{"compound": "orthorhombic Hf3BeN", "space_group": "Cmcm, orthorhombic", "method": "r2SCAN", "density [g/cm³]": 12.06, "energy above competing phases [meV/atom]": -17, "cohesive energy [eV/atom]": 6.45, "states at Fermi level [per eV per atom]": 0.66}
{"compound": "ZrVO4", "space_group": "C2/c", "method": "r2SCAN", "density [g/cm³]": 5.47, "energy above competing phases [meV/atom]": 12, "cohesive energy [eV/atom]": 6.80}
{"compound": "Hf3CuN", "space_group": "Cmcm", "method": "r2SCAN", "density [g/cm³]": 12.87, "energy above competing phases [meV/atom]": -40, "cohesive energy [eV/atom]": 6.50, "states at Fermi level [per eV per atom]": 0.60}
{"compound": "cubic La3MgO", "space_group": "Pm-3m, cubic", "method": "r²SCAN+rVV10", "density [g/cm³]": 5.70, "energy above competing phases [meV/atom]": -32, "cohesive energy [eV/atom]": 4.79, "states at Fermi level [per eV per atom]": 0.70}